First-principles data

crystal & symmetry & system & experiment & method & result \\
\hline
AlZnSbSe & Pmn21 & - & - & r²SCAN+rVV10 & volume 25.7 Å³ per atom \\
thallium metaphosphate & P212121 & - & - & r2SCAN & energy of formation -1.99 eV per atom \\
Si3As11 & Pm & gap: HSE06, wavelength: 589, thickness: 500 & - & an independent-particle absorption spectrum (r²SCAN, shifted to HSE06's gap) & calculated height of the onset of absorption above the band gap 0.22 eV; refractive index at 589 nm 4.04; birefringence at 589 nm 0.587 \\
Hf2TaPt6 & Cmcm & gap: HSE06, wavelength: 365, period: 100, width: 27, height: 150 & - & r²SCAN, with independent particles & film's refractive index n at 365 nm 4.04; film's extinction coefficient k at 365 nm 2.43 \\
OsRuRe(001) surface & Cmcm & - & - & r2SCAN & work function 4.83 eV \\
boron monosulfide & C2/m & - & - & optB86b-vdW & volume 14.1 Å³ per atom \\
tin dioxide & Pbcn & - & SnO2 (P42/mnm): band gap = 3.5 eV (n-type electrode); SnO2 (cassiterite, P42/mnm): density = 6.993 g/cm³ & HSE06 & calculated least direct gap 3.08 eV; density 6.99 g/cm³; energy above competing phases 12 meV/atom \\
ordered Mg0.25Hg0.75Te & P-43m & - & - & HSE06 & calculated least direct gap 0.77 eV \\
GaAu4Pt2 & Cmmm & - & - & r2SCAN & calculated band gap 0.00 eV \\
Ti2Cs3S2Br7 & Cmcm & - & - & r2SCAN & energy of formation -1.73 eV per atom \\
SnBaSeS2 & Pnma & carriers: electrons, per-atom: 0.1 & - & r2SCAN & superconducting temperature with 0.1 electrons per atom in r2SCAN 5.1 K; superconducting temperature by anisotropic theory with 0.1 electrons per atom in r2SCAN 5.4 K; electron-phonon coupling λ with 0.1 electrons per atom in r2SCAN 0.71; logarithmic mean energy of the phonons that couple with 0.1 electrons per atom in r2SCAN 12.7 meV \\
KGeSb & R3m & temperature: 300, bands: hse06, carriers: electrons, doping: 19 & - & strained cells' levels (r²SCAN, without spin-orbit coupling) & electrons' deformation potential 2.0 eV \\
Ti2TlC & P63/mmc & - & - & r2SCAN & volume 15.3 Å³ per atom \\
TiNiTe3 & R-3 & - & - & r2SCAN & root-mean-square Fermi velocity 2.57 10⁵ m/s; plasma frequency along a 1.49 eV; plasma frequency along b 1.49 eV; plasma frequency along c 1.75 eV \\
OF2 & Aea2 & - & - & r²SCAN0 & calculated least direct gap 7.57 eV; density 1.89 g/cm³; energy above competing phases 105 meV/atom \\
Zr2ScN3 & P63mc & - & - & r2SCAN & phonon-limited resistivity at 300 K along the best direction in r2SCAN 23.80 μΩ cm; ratio of the highest to the lowest resistivity by direction in r2SCAN 1.49; phonon-limited resistivity at 77 K by Ziman's formula in r2SCAN 1.66 μΩ cm; rise of the phonon-limited resistivity with temperature at 300 K in r2SCAN 0.486 % per K; Drude lifetime of the electrons at 300 K in r2SCAN 23.3 fs; plasma energy in r2SCAN 2.63 eV \\
TiSiTe & P4/nmm & - & - & optB86b-vdW & barrier to sliding 11.49 meV/Å²; barrier to sliding, at the harder gap if there are two 11.49 meV/Å² \\
Ti4Cu3Li2Na3O12 & P-1 & - & - & r²SCAN+U & bulk modulus 114 GPa \\
Ba4CaSb3O12 & Im-3m & (321) surface & - & r2SCAN & surface energy 0.81 J/m² \\
Pd5Tl2Se6 & P42/mnm & - & - & r2SCAN & net moment 0.00 μB per atom \\
Mg3ZnO4 & Pm-3m & temperature: 300 & - & r2SCAN & lattice thermal conductivity in its best direction at 300 K by the Boltzmann equation in r2SCAN 22.72 W/(m K); mean lattice thermal conductivity with one isotope of each element at 300 K by the Boltzmann equation in r2SCAN 23.59 W/(m K); share of the heat-carrying phonons' scattering that is by four-phonon collisions at 300 K by the Boltzmann equation in r2SCAN 10.0 %; free path beyond which half of the heat is carried at 300 K by the Boltzmann equation in r2SCAN 139.9 nm; lattice thermal conductivity along a at 300 K by the Boltzmann equation in r2SCAN 22.72 W/(m K); lattice thermal conductivity along b at 300 K by the Boltzmann equation in r2SCAN 22.72 W/(m K) \\
Sn5AlLuCa2Sr3O18 & P21/m & - & - & HSE06 & energy of formation -2.38 eV per atom \\
ZrMnB2O6 & R-3 & temperature: 300 & - & Boltzmann equation in PET-OMat, on a structure that the potential relaxed and DFT didn't & mean lattice thermal conductivity at 300 K by the Boltzmann equation in a learned potential 5.34 W/(m K); lattice thermal conductivity in its best direction at 300 K by the Boltzmann equation in a learned potential 5.64 W/(m K); lattice thermal conductivity in its worst direction at 300 K by the Boltzmann equation in a learned potential 4.75 W/(m K); ratio of the best direction's lattice thermal conductivity to the worst's at 300 K by the Boltzmann equation in a learned potential 1.19; mean lattice thermal conductivity with one isotope of each element at 300 K by the Boltzmann equation in a learned potential 5.46 W/(m K); mean width of the phonons, as a share of their frequency, at 300 K by the Boltzmann equation in a learned potential 1.93 % \\
titanium(III) oxide & Pnma & - & Ti2O3 (corundum, R-3c): density = 4.49 g/cm³ & r²SCAN+U & density 4.52 g/cm³ \\
MgNaP & P63mc & - & - & r2SCAN & net moment 0.00 μB per atom \\
Sr(IO3)2 & P21 & - & - & r²SCAN+rVV10 & net moment 0.00 μB per atom \\
Sn2Y2O5S2 & I4/mmm & - & - & r²SCAN+rVV10 & volume 16.1 Å³ per atom \\
GeTe2 & Ibam & - & - & r²SCAN+rVV10 & energy of formation 0.01 eV per atom \\
La2O4 & Immm & - & - & r²SCAN+rVV10 & volume 16.3 Å³ per atom \\
BaCsSb & P-62m & - & - & r2SCAN & bulk modulus 18 GPa \\
Ni2BaGe & P63/mmc & - & - & r²SCAN, from the Fermi surface & mean plasma frequency 4.89 eV \\
ordered Cd0.25Zn0.75MnS2 & P-4 & - & - & r2SCAN & net moment 0.00 μB per atom \\